DFT results

formula	system	functional	remark	harmonic frequency ω [cm⁻¹]
OH-terminated α-cristobalite SiO2(101) with 4.9 single Si-OH groups per nm²	gain peak (mostly the twist of CH2 bonded to two C; the lower in wavenumber of 2 such) in the infrared difference spectrum (after less before, reacting groups only, field normal to the surface, 20 cm-1 line width) of the step O-H* + Ir(EtCp)(cod) → O-Ir(cod)* + EtCpH (cod = 1,5-cyclooctadiene), 1.6 nm² supercell	r²SCAN+rVV10	such values missed their lab check in r2SCAN+rVV10; the product may have lower forms	1179